{"compound": "YCu3O3", "space_group": "Im-3", "method": "r²SCAN", "E_f [eV atom⁻¹]": -1.62}
{"compound": "ZrReB4", "space_group": "Cmmm, no. 65", "method": "r²SCAN", "ρ_calc [g/cc]": 9.13, "formation energy with respect to competing phases [meV/atom]": 162, "cohesive energy per atom [eV atom⁻¹]": 6.89, "D(E_F) [per eV per atom]": 0.23}
{"compound": "Ni6Ir", "space_group": "C2/c, no. 15", "method": "r²SCAN", "E_f [eV atom⁻¹]": -0.01}
{"compound": "Ba8Mn3Os4WO24", "space_group": "R-3m, no. 166", "method": "r²SCAN with spin-orbit coupling, self-consistent", "MAE per unit volume K in r2SCAN with self-consistent spin-orbit coupling [MJ/m³]": -14.60, "magnetocrystalline anisotropy energy per magnetic site in r2SCAN with self-consistent spin-orbit coupling [meV]": -7.253}
{"compound": "Ti8Co2CuC8", "space_group": "I4/mmm", "system": "double counting: fixed, bands: pbesol, kelvin: 600", "method": "PBEsol+DMFT at 600 K with a fixed double counting", "share of the density of states projected onto magnetic ions at the poorer gap edge in dynamical mean-field theory (0 if there is no gap or a wide band sets it) [%]": 0.00}
{"compound": "B2As", "space_group": "C2/m, no. 12", "method": "r²SCAN", "total magnetic moment per atom [Bohr magnetons per atom]": 0.00}
{"compound": "Bi2MnHfS6", "space_group": "P21/c, no. 14", "method": "r²SCAN+rVV10", "average volume per atom [Å³/atom]": 21.8}
{"compound": "CuAuTa2Se5", "space_group": "Cmcm, no. 63", "method": "r²SCAN+rVV10", "total magnetic moment per atom [Bohr magnetons per atom]": 0.00}
{"compound": "W4Tc(321) surface", "space_group": "I4/m, no. 87", "method": "r²SCAN", "surface formation energy [J/m²]": 3.57}
{"compound": "AgTiVO5", "space_group": "P21/m, no. 11", "method": "r²SCAN", "total magnetic moment per atom [Bohr magnetons per atom]": 0.00}
{"compound": "Cr4Si", "space_group": "R-3m, no. 166", "method": "r²SCAN", "ρ_calc [g/cc]": 6.66, "cohesive energy per atom [eV atom⁻¹]": 3.81, "D(E_F) [per eV per atom]": 0.591}
{"compound": "LiAgFe2S4", "space_group": "Pc, no. 7", "method": "HSE06", "theoretical minimum direct energy gap [eV]": 2.17}
{"compound": "Nb2O5", "space_group": "Pbam, no. 55", "system": "spin-restricted", "method": "r²SCAN", "E_f [eV atom⁻¹]": -2.85, "measured": "Nb2O5 (phase not stated): formation enthalpy = -462.96 kcal/mol (298 K)"}
{"compound": "CaTlInSb2(0001) surface", "space_group": "R-3m, no. 166", "method": "r²SCAN+rVV10", "work function [eV]": 3.86}
{"compound": "K4Cr4Te7Se", "space_group": "R3m", "method": "HSE06", "ρ_calc [g/cc]": 4.87}
{"compound": "Sn2MoTe5", "space_group": "Cm, no. 8", "method": "r²SCAN+rVV10", "average volume per atom [Å³/atom]": 29.9}
{"compound": "Li6Nb4Mn5H30", "space_group": "I4, no. 79", "method": "PBEsol+DMFT at 600 K with a fixed double counting", "share of the density of states projected onto magnetic ions at the poorer gap edge in dynamical mean-field theory (0 if there is no gap or a wide band sets it) [%]": 0.00}
{"compound": "Sc2In2N3", "space_group": "P-3m1", "method": "r²SCAN", "average volume per atom [Å³/atom]": 13.8}
{"compound": "CoGa2Se3", "space_group": "P3m1, no. 156", "method": "r²SCAN+rVV10", "ρ_calc [g/cc]": 5.21, "formation energy with respect to competing phases [meV/atom]": 159, "cohesive energy per atom [eV atom⁻¹]": 3.61}
{"compound": "CaMnZnP2", "space_group": "P21/c, no. 14", "method": "r²SCAN", "total magnetic moment per atom [Bohr magnetons per atom]": 0.00}
{"compound": "Sc3Ir3SiP2", "space_group": "P-62m, no. 189", "method": "r²SCAN", "ρ_calc [g/cc]": 9.72, "formation energy with respect to competing phases [meV/atom]": -76, "cohesive energy per atom [eV atom⁻¹]": 6.34, "D(E_F) [per eV per atom]": 0.35}
{"compound": "Pb2F3", "space_group": "P21/m, no. 11", "method": "r²SCAN+rVV10", "theoretical energy band gap [eV]": 0.00}
{"compound": "CrBrCl2", "space_group": "Cmcm, no. 63", "method": "r²SCAN", "largest site-resolved magnetic moment [μB]": 2.67, "magnetisation μ_0M [T]": 0.00, "energy advantage of parallel spin alignment over the best alternative arrangement [meV per magnetic atom]": -58}
{"compound": "SnWO5", "space_group": "Cmcm, no. 63", "method": "r²SCAN+rVV10", "average volume per atom [Å³/atom]": 13.7}